With r²SCAN+rVV10, we obtain for BaYIn2 (P4/mmm) a formation energy from the elements of -0.6 eV atom⁻¹.
Calculations on a dilute Ga solute in Y3Ge5 (Fdd2) with r2SCAN yield a solution energy of Ga relative to its pure element of -0.15 eV, a solution energy of Ga referenced to its chemical potential at saturation of 0.00 eV and a change in supercell volume due to one Ga atom of 0.3 Å³.
Calculations on a (01-18)-oriented surface of Mg4Ag3Sn (R-3m) with r2SCAN yield a WF of 4.0 eV.
Calculations on HfTiO4 (P-1) with r2SCAN yield a smallest principal effective mass of holes of 1.46 m0, a highest hole effective mass in any crystal direction of 4.06 m0, a hole DOS mass of 3.72 m0, a VB1–VB2 splitting at the VBM of 0.26 eV, a smallest separation ΔE_min to the next band for near-edge hole states of 0.02 eV and a splitting between the spin-up and spin-down valence band maxima of 0.00 eV.
With HSE06 with spin-orbit coupling where it matters, averaged at 300 K, over all directions, we obtain for chalcopyrite CdSnP2 (I-42d) a direction-averaged hole mass from HSE06 of 0.43 m0.
Calculations on Pd8Pt7SnF48 (R-3) with r²SCAN0 (remark: the magnetic order is undecided) yield a net spin moment of 0.2 μB/atom.
Calculations on olivine-type Mn2SiS4 (Pnma) with r2SCAN yield a volumetric mass density of 3.21 g cm⁻³, an energy relative to competing phases of -5 meV per atom and an energy of cohesion of 4.25 eV atom⁻¹. Measurements on Mn2SiS4 (phase not stated) find a density of 3.17 g/cm³ (orthorhombic, X-ray density).
With r²SCAN+U+rVV10, we obtain for CaCu2O2 (I41/amd) a theoretical minimum direct energy gap of 2.18 eV.
With r2SCAN, we obtain for a (331)-oriented surface of half-Heusler ZrRuSb a surface energy σ of 1.5 J m⁻².
Calculations on a (110)-oriented surface of Zr5Te4 (I4/m) with r2SCAN yield an E_ads(H) from r2SCAN of -0.74 eV, an E_ads(Cl) from r2SCAN of -2.00 eV and a r2SCAN adsorption energy of H relative to that of Cl of 1.27 eV.
Calculations on Co5Te4O11Cl4 (P-1) with r²SCAN+U+rVV10 yield a bulk modulus of 38 GPa.
With HSE06, we obtain for Gd15AcBi16O48 (R3) a theoretical bandgap energy of 3.8 eV.
Calculations on Cs2Li2TiO4 (P-1) with G0W0 from r²SCAN yield a theoretical smallest vertical QP gap minus fundamental QP gap (G₀W₀ without e–h interaction) of 0.12 eV.
Calculations on a (001)-oriented surface of Sc2FeGa8 (P4/mmm) with r2SCAN yield a surface energy σ of 1.1 J m⁻².
With r2SCAN, we obtain for LiBaSb (P4/nmm) a bulk modulus of 32 GPa.
Calculations on KPd2Hg3 (Cmcm) with r2SCAN yield a net spin moment of 0.0 μB/atom.